First-principles data

compound	space group	system	method	remark	result
InGa3P2As2	Pmm2	+1% biaxial strain in the (001) plane	DFT (PBEsol)	-	mean atomic volume 22.9 Å3/atom
monoclinic Ti4Nb2C3N3	Pm, no. 6	-	MS2	-	mean density of states in a window of roughly ±0.4 eV centred on E_F 0.317 states/eV per atom
cubic GdPtHgAg	F-43m, no. 216	-	PET-OMat-S (machine-learned potential)	-	bulk elastic modulus 81 GPa
monoclinic HfPtSe2Te2	Pm, no. 6	-	PBE+D3(BJ)	-	unit cell dimension a 6.135 angstrom; lattice constant b 3.834 angstrom; cell length c 6.226 angstrom; density ρ 8.922 g/cm3; average nearest-neighbor distance 2.623 angstrom; lattice parameter β (conventional cell) 91.32 °
rhombohedral lead zirconate titanate 50/50	R3m, no. 160	-	BLYP	-	calculated E_gap 2.77 eV
PtCu	P4mm	-3% uniaxial strain along [100]	PET-OMAD-S (machine-learned potential)	-	mean atomic volume 13.1 Å3/atom
trigonal YScInN3	P-3m1, no. 164	P-3m1 order with 33% unlike pairs	DFT (PBE)	-	density ρ 6.149 g/cm3; average nearest-neighbor distance 2.339 angstrom; unit cell dimension a 3.356 angstrom; cell length c 16.10 angstrom
monoclinic TaVO5	P2/m, no. 10	at 5 GPa	DFT (PBEsol)	-	orientationally averaged effective hole mass (harmonic average) 1.990 m_0
orthorhombic Nb3Al5	Pmmm, no. 47	-	PET-OMAD-S (machine-learned potential)	-	mean atomic volume 16.1 Å3/atom
tetragonal Zn2HgSeTe2	I-4m2, no. 119	-	HSE03	-	calculated lowest direct bandgap 0.930 eV
tetragonal ThIn4C4	I4/m, no. 87	-	PET-OMat-S (machine-learned potential)	-	lowest zone-center optical phonon frequency (negative if imaginary) -68.95 cm^-1
CdHg	P-6m2	-	rSCAN	-	mean density of states in a window of roughly ±0.2 eV centred on E_F 0.304 states/eV per atom; average band velocity magnitude at E_F 12.74 10⁵ m/s
tetragonal Sr2CaZr3O9	P4/mmm, no. 123	at 4.5 GPa	DFT (PBEsol)	-	calculated E_gap 3.33 eV
InPO3	R3m	+1.5% uniaxial strain along [11-20], other dimensions held	HSE06@PBE	-	calculated lowest direct bandgap 1.988 eV
rhombohedral CaZn3O4	R3m, no. 160	-	MACE-MPA-0 (machine-learned potential)	without LO-TO splitting	highest-frequency Γ mode without LO–TO splitting 551 cm^-1
ZrTiSi4	Amm2	+0.5% uniaxial strain along [010]	PET-OMAD-S (machine-learned potential)	-	mean atomic volume 15.1 Å3/atom